First-principles data

PBEsol gives Ti at the Σ13 (431)[$\bar{1}$11] STGB in fcc Cu (one solute atom per 0.98 nm²) (remark: the same calculation in r2SCAN missed its lab check) a minimum segregation energy over all sites, relative to a substitutional site in bulk Cu (negative if bound) of -0.64 eV.